The (100) face of Ni2AuIn2 (P4/mbm) (13.7 Å slab) was studied in r2SCAN+rVV10, where its density of electronic states g(E) within roughly 0.2 eV on either side of the Fermi level equals 0.529 states/eV per atom. Within hybrid DFT (HSE06), the (001) face of Ti8Nb (I4/mmm) (4.0 Å slab) is found to have a density of electronic states g(E) within roughly 0.2 eV on either side of the Fermi level of 0.706 states/eV per atom. TiPd2In (P63/mmc) was studied in DFT-PBEsol, where its density of electronic states g(E) within roughly 0.2 eV on either side of the Fermi level equals 0.395 states/eV per atom. The (100) face of Ta2WTiC4 (I-4m2) (11.0 Å slab) was studied in DFT-PBEsol, where its density of electronic states g(E) within roughly 0.2 eV on either side of the Fermi level equals 0.361 states/eV per atom. The (100) face of CaPt2Ga2 (P4/nmm) (4.1 Å slab) was studied in vdW-DF3-opt2 (remark: doubtful), where its density of electronic states g(E) within roughly 0.2 eV on either side of the Fermi level equals 0.315 states/eV per atom. SrMgGe3 (Cmcm) was studied in r2SCAN+rVV10, where its density of electronic states g(E) within roughly 0.2 eV on either side of the Fermi level equals 0.293 states/eV per atom. A slab model of the (100) surface of CaFe2SiP (~8 Å thick, outermost Ca replaced by Ba) was studied in DFT (r2SCAN) (remark: doubtful: the cell isn't fully relaxed), where its density of electronic states g(E) within roughly 0.2 eV on either side of the Fermi level equals 0.531 states/eV per atom, its spin polarization near the Fermi level equals -27.57 % and its maximum local spin moment equals 2.440 μ_B. Within DFT-PBEsol, the (110) face of CaHfNi2 (P4/mmm) (9.1 Å slab) (remark: doubtful) is found to have a density of electronic states g(E) within roughly 0.2 eV on either side of the Fermi level of 0.701 states/eV per atom. MgNi2In (P63/mmc) was studied in r2SCAN+rVV10, where its density of electronic states g(E) within roughly 0.2 eV on either side of the Fermi level equals 0.589 states/eV per atom. The (100) face of Mg2Au2Ag3 (C2/m) (4.4 Å slab) was studied in DFT (r2SCAN), where its density of electronic states g(E) within roughly 0.2 eV on either side of the Fermi level equals 0.305 states/eV per atom. A slab model of the (100) surface of CrCo5 (approx. thickness: 7 Å, orientation: {110} (parent cubic basis), substitution: Rh for outermost Co) was studied in DFT (r2SCAN) (remark: doubtful), where its density of electronic states g(E) within roughly 0.2 eV on either side of the Fermi level equals 0.963 states/eV per atom, its spin polarization near the Fermi level equals -61.21 % and its maximum local spin moment equals 2.372 μ_B. Within WC, the (110) face of RuB (I41md) (7.0 Å slab) is found to have a density of electronic states g(E) within roughly 0.2 eV on either side of the Fermi level of 0.801 states/eV per atom. Within HSEsol, the (001) surface of SrCuSn2 (Cmcm) (9.0 Å film) is found to have a density of electronic states g(E) within roughly 0.2 eV on either side of the Fermi level of 0.371 states/eV per atom. Within DFT (r2SCAN), the (100) face of Hf5N4 (I4/m) (3.5 Å slab) is found to have a density of electronic states g(E) within roughly 0.2 eV on either side of the Fermi level of 0.588 states/eV per atom. The (10-10) face of ZrNiAuAl (P-3m1) (14.7 Å slab) was studied in r2SCAN+rVV10, where its density of electronic states g(E) within roughly 0.2 eV on either side of the Fermi level equals 0.588 states/eV per atom. The (001) face of Ca2In2Bi3 (C2/m) (10.5 Å slab) was studied in optB88-vdW, where its density of electronic states g(E) within roughly 0.2 eV on either side of the Fermi level equals 0.423 states/eV per atom. Within r2SCAN+D3(BJ), a 2D sheet of PdTaF6 (C2/m) (1-layer) is found to have a density of electronic states g(E) within roughly 0.2 eV on either side of the Fermi level of 0.606 states/eV per atom. The (010) surface of Hf2Mo3Si4 (P21/c) (10.0 Å film) was studied in r2SCAN+SOC, where its density of electronic states g(E) within roughly 0.2 eV on either side of the Fermi level equals 0.485 states/eV per atom. Within hybrid DFT (HSE06), BaAuAl2Ge (I4mm) is found to have a density of electronic states g(E) within roughly 0.2 eV on either side of the Fermi level of 0.239 states/eV per atom. Within DFT (LDA), the (001) surface of NiSbTe (P213) (6.3 Å film) is found to have a density of electronic states g(E) within roughly 0.2 eV on either side of the Fermi level of 0.816 states/eV per atom. The (001) face of TaGe (P213) (7.6 Å slab) was studied in r2SCAN+SOC, where its density of electronic states g(E) within roughly 0.2 eV on either side of the Fermi level equals 0.468 states/eV per atom. The (10-10) face of BaMgCu2 (P63/mmc) (7.8 Å slab) was studied in SOGGA (remark: doubtful), where its density of electronic states g(E) within roughly 0.2 eV on either side of the Fermi level equals 0.503 states/eV per atom. The (110) face of HfCu2In (Fm-3m) (6.7 Å slab) was studied in WC, where its density of electronic states g(E) within roughly 0.2 eV on either side of the Fermi level equals 0.677 states/eV per atom. Within DFT-PBEsol, the (110) surface of In2GaTe3 (I4/mmm) (12.1 Å film) (remark: doubtful) is found to have a density of electronic states g(E) within roughly 0.2 eV on either side of the Fermi level of 0.396 states/eV per atom. Within DFT-PBEsol, Rh2CuAl3 (P4/mmm) is found to have a density of electronic states g(E) within roughly 0.2 eV on either side of the Fermi level of 0.232 states/eV per atom, a Hill shear modulus of 95.46 GPa, a VRH Young's modulus of 243.5 GPa, a single-crystal elastic constant C11 of 291.5 GPa, a single-crystal elastic constant C12 of 128.1 GPa and a single-crystal elastic constant C13 of 135.2 GPa. Within hybrid DFT (HSE06), the (010) face of La2NiSb (Pnma) (11.2 Å slab) is found to have a density of electronic states g(E) within roughly 0.2 eV on either side of the Fermi level of 0.618 states/eV per atom. Within HISS, the (100) face of Rh2Ge (Pnma) (8.1 Å slab) is found to have a density of electronic states g(E) within roughly 0.2 eV on either side of the Fermi level of 0.417 states/eV per atom. The (110) face of Nb8In (I4/mmm) (20.8 Å slab) was studied in hybrid DFT (HSE06), where its density of electronic states g(E) within roughly 0.2 eV on either side of the Fermi level equals 0.847 states/eV per atom. The (110) face of Hf2Pd2Au (Cmcm) (9.3 Å slab) was studied in DFT-PBEsol, where its density of electronic states g(E) within roughly 0.2 eV on either side of the Fermi level equals 0.644 states/eV per atom. Ti5In2Sn (I4/mmm) was studied in DFT-PBEsol, where its density of electronic states g(E) within roughly 0.2 eV on either side of the Fermi level equals 1.052 states/eV per atom, its Hill shear modulus equals 58.95 GPa, its VRH Young's modulus equals 151.2 GPa, its single-crystal elastic constant C11 equals 158.7 GPa, its single-crystal elastic constant C12 equals 107.7 GPa and its single-crystal elastic constant C13 equals 86.58 GPa. PdPt2NiGe2 (P3m1) was studied in DFT-PBEsol, where its density of electronic states g(E) within roughly 0.2 eV on either side of the Fermi level equals 0.394 states/eV per atom, its Hill shear modulus equals 52.85 GPa, its VRH Young's modulus equals 143.9 GPa, its single-crystal elastic constant C11 equals 274.7 GPa, its single-crystal elastic constant C12 equals 176.1 GPa and its single-crystal elastic constant C13 equals 136.0 GPa. Within hybrid DFT (HSE06), the (10-10) face of WRh5 (P-62m) (4.1 Å slab) is found to have a density of electronic states g(E) within roughly 0.2 eV on either side of the Fermi level of 0.689 states/eV per atom.